compound	space group	case	functional	remark	work function [eV]
In2Ga3AsSb4(010)	Imm2, #44	d_slab = 6.6 Å	DFT-LDA	doubtful	4.64
MgV5Ru6	-	(001) slab, approx. thickness: 13 Å, orientation: {110} (parent cubic basis), substitution: Ni for outermost Ru	r²SCAN	doubtful	4.25